First-principles data

CoCuF$_3$ (Pmma) by r2SCAN+U => ΔH$_f$ -1.8 eV atom⁻¹
AlBiO$_3$ (P2$_1$2$_1$2$_1$), spin-unpolarized by r2SCAN => ΔH$_f$ -2.3 eV atom⁻¹